Computed values

ordered Hf0.5Zr0.5O2 [Pc], aluminum–yttrium complex (Al_Zr–Y_Hf), an ordered alloy, in its lowest form at each charge / DFT-HSE06 (remark: its two charges lie on unlike sites or axes; it may have changed its form; not checked against measurements) / transition level above the valence band top at -2% biaxial strain in the (001) plane (0/-2): 1.446 eV / transition level above the valence band top at -1% strain under uniaxial stress along [100] (0/-2): 1.490 eV